Computed values

- CaZn4Si3 (P4/mmm): LDA C33 124.2 GPa, C44 43.15 GPa, Poisson's ratio (Voigt–Reuss–Hill average) 0.350
- HfTa2Nb2 (R-3m): PBEsol C33 260.5 GPa, C44 49.08 GPa, Poisson's ratio (Voigt–Reuss–Hill average) 0.360, polycrystalline P-wave velocity 4.284 km/s, polycrystalline shear wave velocity 2.003 km/s, elastic Debye temperature θ_D 255.2 K
- La3IrNi2Zn3 (P-62m): PBEsol C33 128.6 GPa, C44 42.32 GPa, Poisson's ratio (Voigt–Reuss–Hill average) 0.334, polycrystalline P-wave velocity 3.810 km/s, polycrystalline shear wave velocity 1.902 km/s, elastic Debye temperature θ_D 236.0 K
- Hf3NbCN2 (I4mm): PBEsol C33 423.9 GPa, C44 126.1 GPa, Poisson's ratio (Voigt–Reuss–Hill average) 0.278, polycrystalline P-wave velocity 5.739 km/s, polycrystalline shear wave velocity 3.184 km/s, elastic Debye temperature θ_D 449.4 K